How well do first-principles methods describe elpasolite Cs2LiLuCl6?

Lattice constant a. Calculations give 10.4 Å with DFT (r2SCAN), 10.55 Å with DFT (PBE) and 10.49 Å with hybrid DFT (HSE06). In the lab it is 10.409 Å (elpasolite).